Task: estimate the r2SCAN+rVV10 result for a-Si0.639N0.361:H (28 at.% H, 2.117 g/cc) (remark: a learned potential made the glass).
Answer: Young's modulus of elasticity 87.946 GPa, average nearest-neighbor bond length 1.965 Å, per-atom formation energy -0.398 eV/atom and pressure 0.020 GPa

Q: What does r2SCAN+rVV10 give for a-Te-Sb (33 at.% Sb, balance Te) (remark: a learned potential made the glass)?
A: The Young's modulus of elasticity is 20.616 GPa, the average coordination number is 2.607 and the per-atom formation energy is 0.020 eV/atom.